First-principles data

r²SCAN run on amorphous mixed oxide of indium, gallium and zinc in the atomic proportions 1:4:1, O atom (neighbours Ga at 1.82 Å (which has 3 O), Ga at 1.86 Å (5 O), Zn at 2.02 Å (5 O); 2.86 Å from the defect) at interstitial H (charge -1; as H on metal; nearest metals Ga at 1.6 Å, Zn at 1.8 Å, Ga at 2.8 Å, Ga at 2.9 Å and In at 3.1 Å) (remark: such values missed their lab check; a learned potential made the glass; usually not the lowest form at this charge; includes a lasting rearrangement of the glass; the sign means little, as η is near 1) finished: oxygen-17 quadrupolar coupling C_Q = 5.15 MHz, electric field gradient asymmetry parameter = 0.89
RPBE run on S impurity at the coincidence interface of (110)-oriented Mo and (0001)-oriented Ti, area per solute 1.05 nm², surface cell ratio 15:14, relative rotation 0.4°, residual Ti strain 1.4% / -0.6% (remark: not checked against measurements; an idealized interface, with no sites tried inside the Ti; the partner has distorted; a lower, rearranged form isn't counted) finished: E_seg,min (from a bulk Mo substitutional site, negative if bound) = -3.25 eV
HSE06-D3(BJ)//r2SCAN+rVV10 run on α-cristobalite SiO2(101) with a single-silanol density of 4.9 nm⁻², reaction O-SiH2(SiH3)* + NH3 → O-SiH2(NH2)* + SiH4 (co-reactant's ligand exchange; following O-H* + Si3H8 → O-SiH2(SiH3)* + SiH4; the grafted Si is bonded to one O of the surface), simulation cell of area 1.63 nm² (remark: not checked against measurements) finished: E_ads before reaction (negative = bound) = -0.76 eV, reaction energy from separated reactants to separated products = -0.49 eV, reaction energy from separated reactants to separated products at the most favorable site found = -0.85 eV, relative energy of the adsorbed product state before desorption (separated reactants = 0) = -0.78 eV, ΔE_des (gaseous product) = 0.30 eV
HSE06 run on hafnon (HfSiO4), N–N defect pair (N(O)–N(O)), charge -1, spin 1/2, about C1 symmetry, nucleus: Hf with 7 O at 2.10 to 2.34 Å and 1 N at 2.19 Å, 4.74 Å from the atom with the most spin (remark: this charge is never the stable one; the isotropic part lacks core polarization) finished: smallest-magnitude principal value of the ¹⁷⁷Hf hyperfine tensor = 15.0 MHz, intermediate-magnitude principal value of the ¹⁷⁷Hf hyperfine tensor = 15.2 MHz, ¹⁷⁷Hf HFC principal value A_ii (greatest in magnitude) = 20.9 MHz
HSE06 (partly with r2SCAN force constants) + T-matrix and Boltzmann transport run on GaInZnO4 (space group R3m, #160), Gd substituting for Ga (Gd(Ga)), direction-averaged, ordered cell, neutral charge state, n_def = 1×10^20 cm^-3 (remark: the same calculation in r2SCAN missed its lab check; the real, disordered material conducts heat much less well) finished: LTC at 300 K with a 20 nm boundary MFP = 5.05 W/(m K), LTC at 300 K with a 100 nm boundary MFP = 8.39 W/(m K), LTC at 300 K with a 1000 nm boundary MFP = 13.7 W/(m K)
RPBE on r2SCAN geometries run on WC (space group P-6m2, #187), vacancy-mediated Ti diffusion, W-substitutional, in a pair with V_W, rich limits at Δμ_i = 0 or zero vacancy formation energy, whichever is reached first, without other compounds (remark: the same calculation in r2SCAN missed its lab check; may not be converged with the cell's size; diffusion in real samples may be far faster) finished: diffusion activation energy at the equilibrium vacancy concentration under W-rich conditions = 9.43 eV, diffusion activation energy at the equilibrium vacancy concentration under C-rich conditions = 9.03 eV
LAK on r2SCAN geometries run on amorphous Ga-Zn mixed oxide with a molar Ga-to-Zn ratio of 5:1, O atom (bonded to 3 Ga; 2.62 Å from the defect) at an O vacancy (charge +2; the missing O was bonded to 3 Ga; nearest metals Ga at 2.3 Å, Ga at 2.3 Å, Ga at 2.9 Å, Ga at 3.0 Å and Zn at 3.3 Å) (remark: such values missed their lab check; a learned potential made the glass; includes a lasting rearrangement of the glass) finished: oxygen-17 quadrupolar coupling C_Q = 5.07 MHz
r²SCAN run on interstitial H near the interface of Si3N4 on the polar faces of Al0.25Ga0.75N, 0.1 Å into the amorphous Si3N4 from interface 2, the N face, (000-1), of Al0.25Ga0.75N against Si3N4, bonded to 1 N at charge +1, bonded to 1 Si at charge -1, Fermi level at the VBM of Al0.25Ga0.75N, against H2 molecules (remark: one site in one model; includes a wider rearrangement of the stack; its depth differs with its charge; not checked against measurements) finished: E^f (q = -1) = 3.19 eV
HSE06 run on 3C-GaP, O–Si defect pair (O(P)–Si(Ga)), charge -1, spin 1/2, about C1 symmetry, nucleus: Ga with 3 P at 2.42 to 2.57 Å and 1 Ga at 2.81 Å, with the most spin (remark: this charge is never the stable one) finished: Voronoi atomic spin population ρ = 0.179 electrons, s contribution to the site's PAW-sphere spin magnetisation = 0.152 electrons, integrated p spin density inside the atomic PAW sphere = 0.031 electrons, d-projected spin magnetization within the atom's PAW sphere = -0.001 electrons
HSE06 run on Sb≡Si3 in place of •C≡Si3 near the {0001} 4H-SiC–SiO2 interface, 4H-SiC(000-1) C-face/SiO2, interface no. 2, 1.0 Å on the semiconductor side (remark: one site in one model; its depth differs with its charge; not checked against measurements) finished: passivation reaction energy (negative if exothermic) exchanging atoms with rhombohedral Sb and graphite (Fermi level at mid-gap of 4H-SiC) = 1.65 eV
PBEsol on r2SCAN geometries run on Ta2N (space group P-31m, #162), Cd interstitial defect (Cd(i)) (remark: not checked against measurements) finished: Cd defect formation energy (reference: elemental bulk Cd) = 8.81 eV
HSE06 on r2SCAN geometries run on amorphous In-Zn mixed oxide with a molar In-to-Zn ratio of 1:5, Zn atom (bonded to 4 O at 1.93 to 1.99 Å) (the lower in coupling of 2 such), melt-quench model no. 4, without defects (remark: such values missed their lab check; a learned potential made the glass) finished: ⁶⁷Zn quadrupole coupling C_Q (eQV_zz/h) = -18.9 MHz